[DFT (r2SCAN)] potassium palladium nickel hydride K₂PdNiH₆ (P3̄m1, trigonal): lattice constant a = 5.607 Å, lattice constant c = 4.981 Å
[r2SCAN+D3(BJ)] 6R-TaS2 (R3m): lattice constant a = 3.340 Å, lattice constant c = 35.83 Å; vs experimental value: a = 3.335, c = 35.85 Å (6R)
[DFT (r2SCAN)] V10Ge7 (P-31m), Al substituting for Ge (6-fold site), 14.3% Al: lattice constant a = 7.342 Å, lattice constant c = 5.029 Å, mean distance from the doped site to its 6 nearest neighbours = 2.409 Å, change in volume per atom = -0.125 %
[hybrid DFT (HSE06)] rhombohedral barium titanate (R3m, rhombohedral): lattice constant a = 5.664 Å, lattice constant c = 6.984 Å; vs experimental value: a = 5.656, c = 6.951 Å (rhombohedral, hexagonal axes)
[DFT (r2SCAN)] Cr2Rh (Fd-3m), Mn substituting for Cr, 1 in 16: lattice constant a = 6.620 Å, mean distance from the doped site to its 6 nearest neighbours = 2.332 Å, change in volume per atom = -0.290 %
[DFT (PBEsol)] Rh-Pt-Co-Al compound RhPtCoAl₃ (P4mm, tetragonal): lattice constant a = 2.974 Å, lattice constant c = 8.784 Å, density = 9.357 g/cm³, mean distance to the nearest neighbour = 2.531 Å, mean distance from Rh to its 14 nearest neighbours = 2.742 Å
[DFT (r2SCAN)] Mn3Si (Fm-3m), Rh substituting for Si, 12.5% Rh (remark: doubtful: the cells may be in different spin or electronic states, so their differences needn't come from the stated change): lattice constant a = 5.824 Å, mean distance from the doped site to its 8 nearest neighbours = 2.546 Å, change in volume per atom = 14.34 %
[DFT (r2SCAN)] ordered Hf₂Sn₀.₅Ge₀.₅ (P4/mcc, tetragonal), Al dopant on a Ge site, 12.5% Al substitution: lattice constant a = 6.752 Å, lattice constant c = 5.447 Å, mean distance from the doped site to its 10 nearest neighbours = 2.806 Å, change in volume per atom = 0.299 %
[DFT (r2SCAN)] K₂CdAsH (P2₁/m, monoclinic): lattice constant a = 7.322 Å, lattice constant b = 4.544 Å, lattice constant c = 8.055 Å
[DFT (r2SCAN)] Sc-Rh-In compound Sc₃Rh₂In₃ (P6̄2m, hexagonal): lattice constant a = 7.451 Å, lattice constant c = 3.277 Å
[DFT (r2SCAN)] Re-Al compound ReAl₁₂ (Im3̄, cubic), In dopant on an Al site, 2.08% In substitution: lattice constant a = 7.507 Å, mean distance from the doped site to its 11 nearest neighbours = 2.875 Å, change in volume per atom = 1.044 %
[DFT (r2SCAN)] ordered Sn₀.₂Si₀.₈ (I4̄m2, tetragonal): lattice constant a = 3.996 Å, lattice constant c = 28.43 Å
[DFT (r2SCAN)] ilmenite-type CuVO₃ (R3̄, rhombohedral), Fe dopant on a vanadium site, 1-in-8 replacement: lattice constant a = 4.949 Å, lattice constant c = 13.96 Å, mean distance from the doped site to its 3 nearest neighbours = 1.918 Å, change in volume per atom = 0.107 %
[DFT (r2SCAN)] NbWS₃Se, Br dopant on a Se site in a sheet, 1-in-6 replacement: lattice constant a = 3.312 Å, lattice constant b = 5.737 Å, height between the outermost atoms = 3.349 Å, mean distance from the doped site to its 3 nearest neighbours = 2.651 Å, change in area per atom = -0.001 %
[hybrid DFT (HSE06)] sodium cobalt oxide Na₄CoO₄ (P1̄, triclinic), N dopant on an O site (site 4 of 4), 1-in-16 replacement (remark: not the ground state): lattice constant a = 5.698 Å, lattice constant b = 5.695 Å, lattice constant c = 8.626 Å, mean distance from the doped site to its nearest neighbour = 1.656 Å, change in volume per atom = 0.182 %
[DFT (PBEsol)] Mg3V2O8 (Cmce), Fe substituting for Mg (site 2 of 2), 1 in 6: lattice constant a = 6.012 Å, lattice constant b = 11.44 Å, lattice constant c = 8.297 Å, mean distance from the doped site to its 6 nearest neighbours = 2.054 Å, change in volume per atom = -0.425 %
[DFT (r2SCAN)] fluorite-type PtAl2 (Fm-3m), Ag substituting for Al, 1 in 16: lattice constant a = 5.924 Å, mean distance from the doped site to its 4 nearest neighbours = 2.665 Å, change in volume per atom = 0.990 %
[DFT (r2SCAN)] SnAt2, sheet: lattice constant a = 4.598 Å, height between the outermost atoms = 3.858 Å
[DFT (r2SCAN)] LiBC4N4 (P-43m), Zn substituting for B, 1 in 4: lattice constant a = 5.597 Å, mean distance from the doped site to its 4 nearest neighbours = 1.961 Å, change in volume per atom = 5.983 %
[DFT (r2SCAN)] stannite-type CZTSe, Sb dopant on a Se site, 1-in-16 replacement: lattice constant a = 5.699 Å, lattice constant c = 11.53 Å, mean distance from the doped site to its 4 nearest neighbours = 2.589 Å, change in volume per atom = 1.233 %
[DFT (r2SCAN)] barium lutetium bismuth oxide Ba₂LuBiO₆ (C2/m, monoclinic), Si dopant on a Bi site, 1-in-4 replacement: lattice constant a = 10.32 Å, lattice constant b = 5.955 Å, lattice constant c = 5.978 Å, mean distance from the doped site to its 6 nearest neighbours = 1.856 Å, change in volume per atom = -3.389 %
[r2SCAN+D3(BJ)] ordered W₀.₄Mo₀.₆SSe (Cm, monoclinic): lattice constant a = 12.88 Å, lattice constant b = 3.236 Å, lattice constant c = 14.54 Å
[DFT (r2SCAN)] palladium silver silicide Pd₅AgSi (P4/mmm, tetragonal), Ni dopant on a Pd site (12-fold site), 1-in-20 replacement: lattice constant a = 3.952 Å, lattice constant c = 6.836 Å, mean distance from the doped site to its 12 nearest neighbours = 2.787 Å, change in volume per atom = -0.912 %
[r2SCAN+D3(BJ)] 2H-tungsten diselenide, Mg dopant on a W site, 1-in-8 replacement: lattice constant a = 3.346 Å, lattice constant c = 12.96 Å, mean distance from the doped site to its 6 nearest neighbours = 2.605 Å, change in volume per atom = 1.977 %